We ran RPBE on r²SCAN+rVV10 geometries on a shorted capacitor of monoclinic (P21/c) Hf0.5Zr0.5O2 (001) between Ru(0001) electrodes (8 cation planes thick, ordered alloy, clamped to the polar phase's lattice, twofold axis a along the polar phase's long axis, hcp Ru strained to fit the film, abrupt single-domain model) (remark: the same calculation in HSE06 missed its lab check; the electrode is strained by up to 5.9%) and found that its average electron Schottky barrier of the top and bottom interfaces is 1.12 eV and its (Φ_p,top + Φ_p,bottom)/2 is 2.80 eV.
We ran LDA on r²SCAN+rVV10 geometries on the W/o-Hf₀.₅Zr₀.₅O₂/W stack in short circuit ((001)-oriented Pca2_1 film, (110)-oriented metal) (8 cation planes thick, ordered alloy, bcc W strained to fit the film, abrupt single-domain model, polarization counted from cubic fluorite, with Ti in place of all the outermost cations at its top interface, polarized away from the top interface) (remark: the same calculation in HSE06 missed its lab check) and found that its Φ_n (P pointing away from the interface) is 1.52 eV, its electron barrier Φ_e at the interface with positive bound polarization charge is 1.61 eV, its hole Schottky barrier height with polarization pointing away from the interface is 2.51 eV and its hole barrier height for polarization directed toward the interface is 2.42 eV.
When a short-circuited metal-ferroelectric-metal capacitor of P4mm BaTiO₃(001) with RuO₂-terminated SrRuO₃(001) as the metal (17 cation planes thick, ending in BaO, cubic perovskite SrRuO3 strained to fit the film, abrupt single-domain model, with Ca in place of all the outermost cations at its top interface, polarized away from the top interface) is calculated with LDA on r²SCAN+rVV10 geometries (remark: the same calculation in HSE06 missed its lab check; sensitive to spin; a band edge is near the Fermi level in r2SCAN+rVV10, so carriers may spill into the film), the Φ_n (P pointing away from the interface) is 0.75 eV, the electron barrier Φ_e at the interface with positive bound polarization charge is 0.04 eV, the hole Schottky barrier height with polarization pointing away from the interface is 1.00 eV and the hole barrier height for polarization directed toward the interface is 1.72 eV.
When a shorted capacitor of polar (Pca21) Hf0.5Zr0.5O2 (001) between Mo(110) electrodes (8 cation planes thick, ordered alloy, bcc Mo strained to fit the film, single domain, polarization counted from cubic fluorite, with Si in place of all the outermost cations at its top interface, polarized away from the top interface) is calculated with HSE06 band edges on the r²SCAN+rVV10 line-up (remark: this method missed its lab check), the Φ_n (P pointing away from the interface) is 1.92 eV, the electron barrier Φ_e at the interface with positive bound polarization charge is 1.90 eV, the hole Schottky barrier height with polarization pointing away from the interface is 3.89 eV and the hole barrier height for polarization directed toward the interface is 3.91 eV.